MgTaRh$_2$ (space group P4/mmm), (110) facet, thickness t = 10.7 Å; MACE-MPA-0 (machine-learned potential); surface energy σ: 1.72 J/m²
RuAsSe (space group P2$_1$/c), (001) facet, thickness t = 11.3 Å; DFT (PBEsol); surface energy σ: 1.14 J/m²
2H-CuAlO$_2$, (10$\bar{1}$0) facet, thickness t = 9.9 Å; rigid-ion Morse (force field); surface energy σ: 1.16 J/m²
NaLi$_2$Sb (space group Fm$\bar{3}$m), (110) facet, thickness t = 16.7 Å; MS0 (remark: doubtful: it includes the strain energy of another functional's geometry); surface energy σ: 0.53 J/m²
LaAgSeTe (space group R$\bar{3}$m), (11$\bar{2}$0) facet, thickness t = 7.1 Å; DFT-LDA (remark: doubtful: it includes the strain energy of another functional's geometry); surface energy σ: 0.55 J/m²
MgSc$_5$N$_6$ (space group C2/m), (010) facet, thickness t = 4.7 Å; PET-OMAD-S (machine-learned potential); surface energy σ: 3.14 J/m²
ScPtAgIn (space group F$\bar{4}$3m), (110) facet, thickness t = 11.6 Å; DFT (PBEsol); surface energy σ: 1.23 J/m²
Ca$_2$MnBiO$_6$ (space group C2/m), (010) facet, thickness t = 11.1 Å; DFT-LDA (remark: not the ground state; doubtful: it includes the strain energy of another functional's geometry); surface energy σ: 0.84 J/m²